Task: estimate the r²SCAN result for Ge [Fd-3m, cubic] (in shear on (111) along [11-2], other stresses relaxed).
Answer: smallest germanium–germanium separation at maximum stress between atoms that were neighbours at zero strain 2.45 Å and longest Ge–Ge bond length at peak stress (bonds as defined in the unstrained crystal) 2.53 Å